Computed values

* α-cristobalite SiO2 in P41212, at 6 GPa: PBEsol dilatation ΔV/V -22.97 %